Relaxed structures from a DFT study of these cases:
- an O vacancy with 2 La in place of Hf and Zr beside it near the interface of orthorhombic Hf0.5Zr0.5O2(100) on amorphous Al2O3
- an O vacancy near the interface of orthorhombic Hf0.5Zr0.5O2(100) on amorphous Al2O3

They can include metastable forms and reference structures, such as a clean host or a free molecule. Learned potentials proposed many of the starting structures, and made any amorphous part.

A periodic cell (Al54Hf24La2O180Zr24, charge -2), relaxed in r2SCAN:
284
Lattice="11.3069 0 0 0.0483 11.343 0 0 0 24.4208" pbc="T T T"
O 6.191 1.593 0.053
O 3.614 8.166 0.104
O 7.527 8.678 0.111
O 4.498 10.756 0.087
O 1.383 3.398 0.158
O 4.694 4.474 0.194
O 8.626 6.101 0.153
O 10.09 10.058 0.382
O 9.016 2.167 0.521
O 11.133 6.441 0.508
O 1.84 10.98 0.486
Zr 6.431 11.106 0.947
Zr 4.147 6.38 1.046
Zr 1.92 1.643 1.133
Zr 8.865 4.233 1.145
Zr 11.11 8.307 1.242
Hf 5.546 3.041 1.433
Hf 1.081 5.062 1.415
Hf 9.888 0.601 1.544
Hf 7.554 7.198 1.495
Hf 3.268 9.725 1.455
O 3.8 1.823 1.76
O 8.181 10.938 1.94
O 10.66 4.047 2.059
O 1.564 8.602 2.058
O 5.937 6.139 2.201
O 9.448 7.902 2.406
O 5.109 10.204 2.444
O 0.427 1.124 2.484
O 7.316 3.401 2.526
O 2.806 5.633 2.518
O 6.075 1.213 2.662
O 3.883 7.99 2.703
O 1.642 3.39 2.761
O 8.374 5.659 2.782
O 10.586 10.251 2.847
O 0.389 6.418 3.075
O 7.108 8.534 3.068
O 2.657 10.953 3.08
O 9.411 1.758 3.198
O 4.881 3.925 3.187
Zr 4.364 0.645 3.709
Zr 8.81 9.65 3.706
Zr 11.16 2.894 3.776
Zr 2.137 7.434 3.784
Zr 6.594 5.125 3.86
Hf 7.574 1.84 4.052
Hf 3.084 4.09 4.104
Hf 9.895 6.367 4.062
Hf 5.346 8.662 4.067
Hf 0.817 10.904 4.086
O 3.181 2.029 4.585
O 10.013 4.34 4.627
O 0.978 8.868 4.633
O 7.729 11.124 4.567
O 5.452 6.617 4.662
O 0.157 1.288 5.113
O 2.427 5.832 5.12
O 9.238 8.096 5.072
O 4.695 10.394 5.056
O 6.953 3.527 5.154
O 5.818 1.303 5.33
O 3.575 8.131 5.347
O 1.325 3.565 5.381
O 8.107 5.83 5.355
O 10.397 10.376 5.407
O 6.662 8.855 5.73
O 8.861 2.026 5.785
O 4.377 4.304 5.798
O 11.149 6.571 5.783
O 2.102 11.099 5.782
Zr 1.968 1.799 6.4
Zr 8.762 4.088 6.401
Zr 4.254 6.382 6.398
Zr 11.04 8.641 6.403
Zr 6.524 10.903 6.374
Hf 9.992 0.625 6.706
Hf 5.515 2.875 6.722
Hf 0.995 5.168 6.723
Hf 7.798 7.436 6.688
Hf 3.258 9.712 6.719
O 3.808 1.737 7.231
O 6.109 6.294 7.221
O 8.361 10.815 7.218
O 10.603 4.021 7.252
O 1.551 8.566 7.295
O 0.466 1.132 7.725
O 7.284 3.408 7.726
O 2.774 5.663 7.71
O 9.569 7.938 7.742
O 5.039 10.223 7.659
O 6.171 1.151 7.998
O 1.63 3.415 8.004
O 8.482 5.683 7.965
O 3.92 7.953 7.956
O 10.685 10.206 8.013
O 7.202 8.56 8.347
O 9.406 1.82 8.426
O 4.933 3.986 8.434
O 2.671 10.844 8.413
O 0.404 6.296 8.454
Zr 4.403 0.588 9.031
Zr 11.117 2.908 9.015
Zr 6.671 5.151 9.002
Zr 2.179 7.393 9.046
Zr 8.888 9.714 9.05
Hf 3.137 4.047 9.318
Hf 0.835 10.906 9.314
Hf 7.621 1.858 9.403
Hf 9.904 6.408 9.353
Hf 5.432 8.512 9.357
O 5.424 6.449 9.822
O 7.839 11.201 9.828
O 3.187 2.034 9.853
O 10.074 4.38 9.975
O 1.089 8.88 10.02
O 2.427 5.718 10.25
O 4.818 10.291 10.228
O 0.117 1.292 10.305
O 7.059 3.612 10.332
O 9.35 8.141 10.421
O 1.287 3.542 10.647
O 8.108 5.895 10.551
O 3.629 7.899 10.604
O 10.378 10.448 10.628
O 5.687 1.46 10.668
O 6.819 8.711 10.868
O 2.089 11.197 10.992
O 8.852 2.002 11.18
O 4.347 4.217 11.175
O 11.128 6.635 11.165
Zr 1.879 1.733 11.497
Zr 8.628 4.156 11.668
Zr 4.133 6.193 11.71
Zr 11.094 8.771 11.698
La 6.623 10.818 11.836
Hf 0.787 5.082 11.861
Hf 7.908 7.41 11.977
La 3.321 9.636 12.067
Hf 10.107 0.65 12.162
Hf 5.333 2.744 12.238
O 5.931 6.844 12.389
O 10.461 4.126 12.638
O 2.294 5.942 12.732
O 3.406 2.032 12.794
O 0.417 1.68 12.95
O 8.739 10.738 12.873
O 7.103 3.448 12.985
O 1.432 8.392 12.992
O 8.383 5.729 13.129
O 11.336 10.397 13.058
O 9.709 8.104 13.189
O 6.008 1.115 13.392
O 7.368 8.439 13.731
O 9.422 2.005 13.899
Al 10.957 2.995 13.945
O 1.339 3.881 13.922
O 3.945 7.149 13.864
O 4.356 4.015 14.048
Al 5.693 7.765 14.018
O 2.876 10.446 14.138
Al 2.908 3.003 14.216
Al 2.048 7.066 14.172
Al 8.719 9.543 14.174
Al 1.227 9.866 14.307
Al 7.873 2.675 14.367
O 0.272 6.312 14.555
Al 7.772 5.674 14.776
Al 10.21 7.37 14.781
Al 6.309 0.321 14.941
O 6.098 6.104 14.866
Al 4.428 5.472 15.052
Al 4.287 9.93 15.138
O 7.769 10.563 15.346
O 8.122 4.087 15.448
O 1.544 8.371 15.429
Al 0.927 4.896 15.477
O 2.611 5.723 15.477
O 10.072 9.076 15.452
O 7.018 1.787 15.579
O 2.388 2.192 15.608
O 10.797 3.799 15.625
O 5.365 8.486 15.635
O 0.78 10.984 15.719
O 8.94 6.617 15.768
O 4.995 0.03 16.009
Al 1.684 0.95 16.513
Al 9.38 3.944 16.694
O 3.292 9.853 16.668
Al 11.037 9.966 16.671
O 4.485 5.012 16.854
Al 2.207 8.612 17.047
Al 8.211 10.313 17.03
Al 6.186 8.133 17.121
Al 7.304 1.98 17.262
O 9.057 2.317 17.345
O 1.116 5.134 17.315
Al 2.898 5.605 17.435
O 7.924 8.627 17.411
O 6.709 6.451 17.517
O 9.825 10.904 17.517
Al 4.324 10.976 17.602
Al 8.592 6.862 17.699
O 7.31 0.294 17.842
O 0.479 1.431 17.761
O 3.054 7.321 17.828
O 2.773 0.631 17.89
Al 5.911 4.868 17.877
O 0.721 9.172 17.908
O 6.403 3.207 17.989
O 9.022 5.055 18.014
O 5.416 9.415 18.029
Al 10.133 1.212 18.207
O 10.347 7.129 18.304
Al 0.207 5.811 18.656
O 5.042 0.273 19.091
Al 1.627 1.075 19.193
O 3.109 5.295 19.283
Al 0.046 8.303 19.359
Al 6.875 0.075 19.534
O 1.204 6.953 19.562
O 5.828 4.947 19.66
Al 4.992 9.2 19.683
O 10.168 2.057 19.801
O 1.645 2.82 19.778
O 10.829 4.701 19.841
O 7.998 6.788 19.757
Al 3.056 7.188 19.754
O 4.979 7.459 19.899
O 3.21 9.187 19.856
Al 9.029 5.115 19.988
O 0.51 11.177 19.992
O 8.712 0.126 20.139
Al 3.026 3.858 20.246
O 9.83 8.882 20.17
O 4.419 2.818 20.317
O 8.105 3.673 20.312
Al 6.311 6.445 20.334
O 6.777 1.617 20.404
Al 0.05 3.158 20.436
Al 6.247 3.367 20.394
O 6.402 9.995 20.427
O 2.735 0.537 20.545
Al 4.413 1.076 20.498
Al 8.568 1.94 20.662
Al 10.227 10.58 20.68
Al 2.043 10.227 20.757
O 0.825 8.927 21
Al 8.909 7.674 21.172
O 9.309 5.966 21.603
O 3.045 7.144 21.812
O 2.495 4.278 21.938
O 4.982 0.304 22.011
O 0.189 2.72 22.138
O 6.421 6.255 22.073
O 7.755 8.691 22.06
O 6.177 3.537 22.231
Al 6.299 10.31 22.156
O 8.707 2.064 22.428
O 0.466 6.333 22.447
Al 0.278 8.091 22.43
O 2.78 10.076 22.423
O 10.303 10.556 22.429
Al 2.125 5.883 22.646
O 5.292 8.884 22.569
Al 3.589 8.532 22.801
Al 1.768 2.966 22.914
O 9.877 7.972 22.916
Al 3.609 0.122 23.136
Al 6.595 7.774 23.112
Al 7.211 2.505 23.318
Al 10.062 5.981 23.309
O 2.725 1.601 23.382
Al 10.164 2.448 23.444
Al 6.04 4.982 23.379
Al 8.852 9.568 23.417
O 7.443 10.868 23.399
O 10.044 4.207 23.777
O 0.829 8.919 23.843
Al 0.259 10.66 23.822
O 11.151 1.076 24.232
O 5.918 6.679 24.323
O 7.118 3.95 24.418
O 2.419 5.823 24.372

A periodic cell (Al54Hf24La2O180Zr24, charge -1, net moment 1 μB), relaxed in r2SCAN:
284
Lattice="11.3069 0 0 0.0483 11.343 0 0 0 24.4208" pbc="T T T"
O 7.106 3.961 0.032
O 6.184 1.596 0.066
O 8.615 6.109 0.149
O 3.605 8.176 0.101
O 7.519 8.69 0.109
O 4.488 10.763 0.082
O 1.374 3.404 0.161
O 4.684 4.483 0.197
O 10.077 10.069 0.376
O 8.972 2.169 0.491
O 11.121 6.447 0.509
O 1.821 10.987 0.493
Zr 6.418 11.108 0.946
Zr 4.137 6.389 1.047
Zr 1.909 1.648 1.133
Zr 8.859 4.246 1.148
Zr 11.098 8.318 1.237
Hf 5.535 3.047 1.437
Hf 1.071 5.068 1.415
Hf 3.254 9.732 1.449
Hf 9.871 0.612 1.535
Hf 7.542 7.206 1.492
O 3.788 1.826 1.765
O 8.17 10.944 1.94
O 10.653 4.038 2.051
O 1.552 8.605 2.055
O 5.928 6.145 2.203
O 9.439 7.91 2.408
O 5.094 10.21 2.443
O 0.412 1.131 2.481
O 7.307 3.407 2.536
O 2.796 5.639 2.522
O 6.064 1.216 2.664
O 3.873 7.994 2.696
O 1.632 3.395 2.762
O 8.367 5.667 2.777
O 10.576 10.259 2.833
O 0.377 6.416 3.076
O 7.096 8.54 3.068
O 2.644 10.956 3.081
O 9.396 1.765 3.188
O 4.871 3.929 3.192
Zr 4.35 0.651 3.703
Zr 8.801 9.66 3.695
Zr 11.148 2.899 3.768
Zr 2.126 7.438 3.776
Zr 6.585 5.131 3.855
Hf 7.559 1.848 4.045
Hf 3.071 4.094 4.1
Hf 9.882 6.379 4.056
Hf 5.332 8.667 4.06
Hf 0.802 10.909 4.073
O 3.166 2.032 4.585
O 10 4.348 4.618
O 0.958 8.871 4.626
O 7.713 11.127 4.566
O 5.435 6.621 4.658
O 0.145 1.293 5.108
O 2.412 5.837 5.122
O 9.223 8.106 5.076
O 4.681 10.399 5.059
O 6.937 3.533 5.154
O 5.804 1.307 5.328
O 3.556 8.137 5.332
O 1.31 3.57 5.38
O 8.097 5.839 5.35
O 10.378 10.386 5.392
O 6.643 8.856 5.736
O 8.851 2.035 5.776
O 4.356 4.305 5.803
O 11.131 6.577 5.785
O 2.082 11.101 5.782
Zr 1.949 1.801 6.389
Zr 8.756 4.094 6.382
Zr 4.241 6.383 6.385
Zr 11.021 8.65 6.383
Zr 6.52 10.907 6.361
Hf 9.987 0.636 6.692
Hf 5.499 2.879 6.71
Hf 0.978 5.172 6.712
Hf 7.789 7.443 6.687
Hf 3.247 9.716 6.698
O 3.789 1.74 7.228
O 10.59 4.019 7.238
O 6.103 6.292 7.211
O 8.358 10.82 7.21
O 1.537 8.562 7.282
O 0.454 1.14 7.725
O 7.272 3.415 7.715
O 2.755 5.664 7.715
O 5.032 10.216 7.663
O 9.566 7.944 7.753
O 3.906 7.948 7.919
O 6.16 1.154 7.988
O 1.603 3.418 8.007
O 8.481 5.694 7.962
O 10.685 10.213 7.993
O 9.394 1.822 8.417
O 4.916 3.982 8.44
O 7.204 8.571 8.355
O 2.662 10.832 8.416
O 0.382 6.285 8.46
Zr 4.389 0.601 9.012
Zr 11.084 2.932 9.015
Zr 6.688 5.134 8.972
Zr 2.142 7.416 9.01
Zr 8.903 9.72 9.023
Hf 3.103 4.031 9.292
Hf 5.398 8.566 9.296
Hf 0.821 10.92 9.304
Hf 7.612 1.863 9.386
Hf 9.895 6.408 9.37
O 3.147 2.026 9.838
O 5.426 6.456 9.783
O 7.826 11.194 9.808
O 9.992 4.375 9.938
O 1.034 8.878 9.999
O 4.812 10.319 10.218
O 0.092 1.316 10.299
O 7.073 3.617 10.314
O 2.411 5.721 10.258
O 9.313 8.143 10.449
O 3.605 7.943 10.513
O 8.076 5.9 10.565
O 10.353 10.467 10.619
O 5.684 1.461 10.661
O 1.263 3.598 10.694
O 6.716 8.659 10.887
O 2.02 11.181 11.013
O 8.841 2.007 11.175
O 4.336 4.174 11.172
O 11.167 6.642 11.193
Zr 1.839 1.744 11.47
Zr 4.195 6.181 11.492
Zr 8.636 4.145 11.667
Zr 11.069 8.798 11.695
La 6.649 10.809 11.791
Hf 0.945 5.188 11.947
Hf 7.868 7.416 11.97
La 3.333 9.648 12.061
Hf 10.102 0.675 12.171
Hf 5.305 2.681 12.254
O 5.768 6.864 12.486
O 10.51 4.23 12.599
O 3.367 1.992 12.769
O 2.556 6.114 12.793
O 8.725 10.767 12.883
O 0.414 1.736 12.958
O 7.074 3.386 12.975
O 1.379 8.465 13
O 8.259 5.727 13.133
O 11.294 10.448 13.062
O 9.653 8.101 13.187
O 5.907 1 13.39
O 7.275 8.495 13.672
O 9.426 2.093 13.87
Al 10.963 3.082 13.904
O 1.408 3.969 13.866
Al 5.651 7.723 14.096
O 3.828 8.05 14.069
O 2.872 10.539 14.136
Al 2.875 2.921 14.195
O 4.401 3.812 14.155
Al 2.139 7.243 14.201
Al 8.682 9.545 14.164
Al 1.212 9.956 14.291
Al 7.875 2.705 14.375
O 0.347 6.36 14.51
Al 7.722 5.693 14.801
Al 10.237 7.389 14.769
O 5.973 6.059 14.895
Al 6.283 0.327 14.972
Al 4.48 5.157 15.24
Al 4.137 9.73 15.167
O 7.743 10.571 15.336
Al 1.005 4.952 15.441
O 2.766 5.804 15.443
O 10.03 9.091 15.444
O 8.108 4.11 15.457
O 1.437 8.447 15.476
O 6.987 1.806 15.558
O 2.27 2.271 15.625
O 10.829 3.886 15.579
O 5.567 8.603 15.637
O 8.928 6.641 15.735
O 0.751 11.027 15.713
O 4.975 11.262 15.923
Al 1.643 0.979 16.517
Al 11.044 9.954 16.649
Al 9.412 3.961 16.67
O 3.272 9.771 16.717
O 4.478 4.867 16.993
Al 8.234 10.312 17.011
Al 2.149 8.578 17.1
Al 7.346 1.985 17.24
Al 6.229 8.163 17.163
O 9.098 2.317 17.29
O 1.171 5.187 17.274
O 7.956 8.634 17.45
Al 2.934 5.609 17.515
O 6.706 6.447 17.496
O 9.838 10.908 17.494
Al 4.321 10.955 17.573
Al 8.609 6.868 17.71
O 7.32 0.3 17.806
O 2.766 0.616 17.848
O 0.476 1.449 17.785
Al 5.969 4.852 17.944
O 3.077 7.319 17.852
O 0.696 9.194 17.939
O 6.473 3.21 17.985
O 9.032 5.06 17.996
O 5.412 9.416 18.052
Al 10.13 1.203 18.217
O 10.361 7.13 18.288
Al 0.228 5.82 18.637
O 5.053 0.315 19.036
Al 1.641 1.075 19.184
O 3.108 5.309 19.338
Al 11.341 8.306 19.374
Al 6.873 0.09 19.502
O 1.209 6.967 19.551
O 5.85 4.939 19.702
O 8.004 6.783 19.748
Al 4.995 9.191 19.706
O 10.168 2.078 19.793
O 1.666 2.821 19.781
O 10.849 4.705 19.813
Al 3.059 7.2 19.8
O 4.995 7.452 19.914
O 3.215 9.178 19.88
Al 9.047 5.114 19.99
O 0.517 11.191 20.003
O 8.731 0.139 20.089
O 9.821 8.884 20.171
O 4.438 2.825 20.341
O 8.117 3.679 20.321
Al 3.039 3.856 20.277
O 6.787 1.616 20.402
Al 0.064 3.162 20.426
Al 6.326 6.445 20.364
O 6.397 10.025 20.418
O 2.757 0.528 20.513
Al 4.432 1.078 20.474
Al 6.265 3.364 20.456
Al 8.576 1.944 20.657
Al 10.229 10.586 20.674
Al 2.04 10.234 20.759
O 0.82 8.931 21.001
Al 8.909 7.679 21.179
O 9.322 5.97 21.594
O 3.041 7.153 21.817
O 4.979 0.312 22
O 2.501 4.285 21.956
O 0.192 2.735 22.132
O 6.437 6.255 22.095
O 7.745 8.698 22.052
Al 6.296 10.327 22.15
O 6.211 3.528 22.27
O 8.72 2.057 22.417
O 0.464 6.341 22.448
Al 0.272 8.098 22.433
O 2.769 10.093 22.425
O 10.293 10.564 22.423
O 5.286 8.895 22.555
Al 2.121 5.89 22.655
Al 3.582 8.55 22.802
Al 1.765 2.974 22.92
O 9.868 7.978 22.914
Al 3.611 0.137 23.127
Al 6.588 7.788 23.117
Al 10.058 5.987 23.31
O 2.715 1.604 23.382
Al 7.26 2.498 23.372
Al 10.166 2.457 23.432
Al 6.044 4.983 23.399
Al 8.844 9.58 23.413
O 7.438 10.879 23.395
O 10.032 4.212 23.776
O 0.819 8.929 23.843
Al 0.249 10.671 23.82
O 11.138 1.089 24.232
O 5.907 6.695 24.331
O 2.409 5.834 24.38

A periodic cell (Al54Hf24La2O180Zr24), relaxed in r2SCAN:
284
Lattice="11.3069 0 0 0.0483 11.343 0 0 0 24.4208" pbc="T T T"
O 6.192 1.595 0.079
O 7.105 3.972 0.059
O 8.615 6.123 0.148
O 3.608 8.183 0.095
O 7.504 8.71 0.11
O 4.493 10.761 0.079
O 1.386 3.413 0.173
O 4.684 4.488 0.2
O 10.074 10.083 0.368
O 8.945 2.173 0.462
O 11.121 6.458 0.509
O 1.822 10.995 0.491
Zr 6.419 11.105 0.947
Zr 4.139 6.394 1.043
Zr 1.912 1.652 1.139
Zr 8.861 4.262 1.149
Zr 11.095 8.333 1.231
Hf 5.537 3.05 1.439
Hf 1.072 5.077 1.415
Hf 3.253 9.735 1.446
Hf 9.867 0.623 1.529
Hf 7.537 7.218 1.489
O 3.791 1.826 1.774
O 8.173 10.95 1.942
O 10.654 4.035 2.046
O 1.55 8.607 2.053
O 5.928 6.155 2.205
O 9.44 7.919 2.405
O 5.09 10.214 2.446
O 0.409 1.137 2.481
O 7.31 3.412 2.544
O 2.797 5.643 2.522
O 6.065 1.217 2.67
O 3.871 7.999 2.695
O 1.632 3.399 2.767
O 8.367 5.676 2.775
O 10.58 10.264 2.822
O 0.377 6.413 3.081
O 7.097 8.547 3.072
O 2.642 10.96 3.08
O 9.393 1.772 3.179
O 4.872 3.935 3.195
Zr 4.35 0.653 3.701
Zr 8.805 9.667 3.689
Zr 11.147 2.903 3.764
Zr 6.586 5.134 3.849
Zr 2.126 7.438 3.77
Hf 7.557 1.851 4.041
Hf 3.071 4.098 4.097
Hf 9.881 6.385 4.052
Hf 5.33 8.669 4.057
Hf 0.803 10.912 4.066
O 3.167 2.035 4.59
O 9.998 4.354 4.616
O 0.96 8.873 4.626
O 7.713 11.128 4.568
O 5.434 6.623 4.661
O 0.147 1.295 5.107
O 2.412 5.839 5.123
O 9.223 8.11 5.075
O 4.681 10.399 5.064
O 6.936 3.536 5.155
O 5.804 1.307 5.33
O 8.095 5.843 5.35
O 3.552 8.138 5.333
O 1.307 3.573 5.381
O 10.376 10.389 5.381
O 6.638 8.856 5.744
O 8.857 2.04 5.771
O 4.352 4.306 5.809
O 11.131 6.58 5.788
O 2.079 11.1 5.785
Zr 1.951 1.803 6.38
Zr 8.756 4.098 6.371
Zr 4.241 6.384 6.379
Zr 11.025 8.65 6.369
Zr 6.519 10.905 6.355
Hf 9.99 0.64 6.676
Hf 5.497 2.878 6.701
Hf 0.978 5.175 6.705
Hf 7.787 7.444 6.682
Hf 3.245 9.716 6.695
O 3.789 1.737 7.232
O 10.59 4.027 7.239
O 6.102 6.299 7.215
O 8.364 10.818 7.203
O 1.533 8.561 7.295
O 0.454 1.142 7.726
O 7.272 3.411 7.708
O 2.752 5.666 7.717
O 5.031 10.211 7.671
O 9.569 7.944 7.753
O 3.901 7.944 7.921
O 6.158 1.152 7.991
O 1.607 3.417 8.002
O 8.482 5.693 7.961
O 10.699 10.207 7.98
O 9.397 1.825 8.409
O 4.922 3.981 8.442
O 7.21 8.568 8.37
O 2.663 10.831 8.421
O 0.382 6.285 8.474
Zr 4.386 0.601 9.006
Zr 11.081 2.941 9.002
Zr 6.69 5.129 8.961
Zr 2.14 7.409 9.007
Zr 8.923 9.713 8.993
Hf 3.106 4.034 9.276
Hf 5.392 8.56 9.281
Hf 0.814 10.934 9.292
Hf 7.616 1.871 9.363
Hf 9.885 6.404 9.368
O 3.16 2.037 9.838
O 5.427 6.442 9.785
O 7.843 11.194 9.786
O 9.984 4.371 9.946
O 1.077 8.895 10.052
O 4.809 10.316 10.232
O 0.083 1.325 10.301
O 7.095 3.614 10.299
O 2.426 5.715 10.262
O 3.623 7.928 10.514
O 9.289 8.145 10.451
O 8.074 5.894 10.57
O 10.357 10.461 10.604
O 5.697 1.454 10.671
O 1.252 3.615 10.679
O 6.661 8.634 10.912
O 2.023 11.221 10.986
O 8.838 1.988 11.177
O 4.346 4.14 11.202
O 11.159 6.65 11.199
Zr 1.833 1.78 11.451
Zr 4.212 6.156 11.488
Zr 8.633 4.12 11.662
Zr 11.04 8.792 11.691
La 6.716 10.802 11.722
Hf 0.944 5.196 11.946
Hf 7.835 7.386 11.97
La 3.239 9.643 11.972
Hf 10.126 0.683 12.171
Hf 5.269 2.626 12.278
O 5.793 6.781 12.51
O 10.51 4.229 12.602
O 3.338 1.966 12.784
O 2.568 6.12 12.785
O 8.749 10.772 12.891
O 0.434 1.746 12.957
O 7.064 3.277 12.979
O 1.368 8.451 13
O 11.332 10.446 13.035
O 8.231 5.693 13.145
O 9.581 8.089 13.19
O 5.782 0.794 13.385
O 7.161 8.585 13.618
O 9.461 2.075 13.874
Al 10.983 3.087 13.912
O 1.413 3.988 13.859
O 3.9 8.115 13.961
Al 5.66 7.632 14.122
O 2.928 10.493 14.117
Al 2.845 2.898 14.204
O 4.396 3.749 14.189
Al 2.164 7.239 14.185
Al 8.655 9.535 14.153
Al 1.238 9.945 14.286
Al 7.921 2.688 14.383
O 0.342 6.375 14.52
Al 7.729 5.64 14.825
Al 10.21 7.374 14.761
O 5.975 5.998 14.922
Al 6.279 0.309 14.994
Al 4.473 5.098 15.265
Al 4.057 9.656 15.255
O 7.721 10.54 15.336
Al 1.011 4.966 15.442
O 2.792 5.822 15.415
O 10.052 9.079 15.412
O 6.982 1.793 15.524
O 8.147 4.072 15.474
O 1.544 8.438 15.461
O 2.198 2.275 15.624
O 10.846 3.883 15.591
O 8.897 6.646 15.727
O 5.514 8.545 15.65
O 0.767 11.009 15.698
O 4.965 11.181 15.903
Al 1.597 0.985 16.54
Al 11.023 9.968 16.633
Al 9.444 3.916 16.708
O 3.232 9.788 16.796
O 4.455 4.838 17.015
Al 8.206 10.293 17.015
Al 2.131 8.56 17.135
Al 7.352 1.982 17.216
Al 6.204 8.146 17.19
O 9.099 2.28 17.33
O 1.186 5.212 17.268
O 7.934 8.614 17.442
Al 2.941 5.614 17.548
O 6.69 6.429 17.508
O 9.806 10.886 17.465
Al 4.309 10.978 17.589
Al 8.597 6.857 17.72
O 7.275 0.293 17.767
O 2.768 0.669 17.843
O 0.424 1.395 17.812
O 6.471 3.207 17.937
O 3.112 7.324 17.853
O 0.667 9.193 17.917
Al 5.955 4.836 17.958
O 9.055 5.055 17.995
O 5.413 9.431 18.058
Al 10.076 1.135 18.328
O 10.349 7.14 18.286
Al 0.229 5.843 18.629
O 5.046 0.34 19.043
Al 1.627 1.095 19.187
O 3.112 5.328 19.361
Al 11.324 8.321 19.367
Al 6.864 0.124 19.473
O 1.22 7.003 19.519
O 5.844 4.923 19.714
O 8.008 6.781 19.744
Al 5.017 9.203 19.721
O 10.203 2.153 19.823
O 1.685 2.847 19.77
O 10.872 4.752 19.831
Al 3.071 7.218 19.813
O 8.825 0.209 19.934
O 5.016 7.461 19.911
O 3.231 9.19 19.892
Al 9.063 5.132 19.997
O 0.513 11.195 20.001
O 9.805 8.902 20.167
O 8.113 3.713 20.325
Al 3.06 3.868 20.289
O 6.83 1.624 20.398
O 4.453 2.829 20.37
Al 0.101 3.215 20.446
Al 6.331 6.435 20.365
O 6.434 10.056 20.407
O 2.742 0.54 20.512
Al 4.411 1.085 20.483
Al 6.275 3.365 20.504
Al 8.607 1.998 20.647
Al 10.241 10.592 20.67
Al 2.039 10.242 20.76
O 0.808 8.944 20.995
Al 8.907 7.69 21.183
O 9.321 5.986 21.602
O 3.039 7.169 21.812
O 4.974 0.314 21.993
O 2.52 4.301 21.964
O 0.224 2.766 22.145
O 6.434 6.252 22.097
O 7.739 8.702 22.052
Al 6.299 10.342 22.145
O 6.245 3.513 22.303
O 8.749 2.061 22.404
O 0.467 6.352 22.445
Al 0.271 8.107 22.431
O 2.763 10.106 22.427
O 10.275 10.586 22.414
O 5.284 8.905 22.53
Al 2.124 5.905 22.656
Al 3.581 8.564 22.799
Al 1.793 2.993 22.936
O 9.868 7.995 22.913
Al 3.613 0.143 23.133
Al 6.579 7.794 23.111
Al 10.06 6 23.314
O 2.731 1.616 23.393
Al 7.318 2.488 23.421
Al 10.187 2.472 23.421
Al 6.052 4.979 23.408
Al 8.838 9.592 23.411
O 7.442 10.895 23.384
O 10.033 4.223 23.779
O 0.817 8.945 23.837
Al 0.245 10.687 23.815
O 11.14 1.104 24.234
O 5.909 6.702 24.332
O 2.407 5.845 24.381
